Computed values

When a Ga atom (neighbours O at 1.88, 1.88, 2.04 and 2.05 Å; H at 1.55 Å; nearest metal Ga at 2.89 Å; 1.55 Å from the defect) at an O vacancy holding one H (charge -1; as H on metal; the missing O was bonded to 3 Ga; nearest metals Ga at 1.5 Å, Ga at 1.8 Å, Ga at 2.2 Å, Ga at 3.3 Å and Ga at 3.4 Å) in amorphous Ga$_2$O$_3$ is calculated with DFT-r2SCAN (remark: such values missed their lab check; a learned potential made the glass; metals trap two of the electrons), the ⁷¹Ga QCC (C_Q) is -22.8 MHz and the EFG tensor asymmetry is 0.71.
When a Ga atom (with a share of the trapped electrons; neighbours O at 1.88 and 2.14 Å; H at 1.61 Å; nearest metal Zn at 2.46 Å; 1.19 Å from the defect) at an O vacancy with one H 2.2 Å away (charge -1; as H on metal; the missing O was bonded to 2 Ga and 1 Zn; the metals nearest to the vacant site are Ga at 1.2 Å, Zn at 1.9 Å, Ga at 2.4 Å, Ga at 2.7 Å and Zn at 3.1 Å) in a-Ga-Zn-O (cation ratio Ga:Zn = 2:1) is calculated with HSE06 on r²SCAN geometries (remark: such values missed their lab check; a learned potential made the glass; metals trap two of the electrons; the sign means little, as η is near 1), the ⁷¹Ga QCC (C_Q) is -42.9 MHz and the EFG tensor asymmetry is 0.88.